Calculated properties

| crystal | case | theory | remark | Fermi level above the amorphous In3GaZn2O8 VBM at which charge states +6 and +5 have equal formation energy [eV] |
|---|---|---|---|---|
| N_O-H complex near the a-Al2O3/a-In3GaZn2O8 interface | 2.4 Å into the a-In3GaZn2O8 from interface 1 | HSE06 | one site in one model; the passivant doesn't stay bonded at the defect; includes a wider rearrangement of the stack; its depth differs with its charge; this method missed its lab check | 1.24 |